{"compound": "pristine tantalum (110) substrate", "system": "surface Ta atom (bonded to 10 Ta, and to Hf of the adsorbate; 0.1 Å below the adsorbate-free surface's top heavy atom) beside the adsorbed product of the step Hf(NMe2)4 → Hf(NMe2)3* + NMe2*, coverage 0.81 per nm²", "method": "r2SCAN+rVV10", "remark": "the product may have lower forms", "minimum bond distance r_min(Ta–Ta) [Å]": 2.72, "d_max(Ta–Ta) [Å]": 3.37, "interatomic distance of the Ta-Hf bond (substrate to adsorbate) [Å]": 2.85}